DFT results

Calculations on AuCu3-type UIn3 with DFT-r2SCAN yield an E_form of -0.3 eV per atom. As measured, it has a formation enthalpy of -63.7 kJ/mol, or -0.165 eV/atom (AuCu3 type, 298 K, dynamic differential calorimetry).